Crystal  Symmetry  Theory  Result
cubic Nb₄GaS₈  No. 216  rev-vdW-DF2  spin moment of Nb 0.00 μB
hexagonal Mn₂Nb  No. 194  RPBE  spin moment of Nb 0.06 μB; spin moment of Mn 1.21 μB